crystal	space group	system	functional	(+1/-1) transition level above the valence band [eV]	(+1/-1) transition level below the conduction band [eV]
Ag2GeS3	Cmc21	Cl on S's site, site 8b at 0.16 0.2 0.39	HSE06	1.32	0.32
antipolar orthorhombic HfO2	-	interstitial hydrogen	HSE06	4.29	1.68